With HSE06+D3(BJ), we obtain for Te substituting for Se (site 2 of 2) in hexagonal Se₂Zr [P6₃mc] (1 in every 16 substituted) a calculated maximum gap around the Fermi energy of 0.649 eV and a calculated energy of the lowest unoccupied state relative to the highest occupied state of 0.649 eV. In the lab, undoped Se2Zr (1T, P-3m1) shows a band gap of 1.1 eV.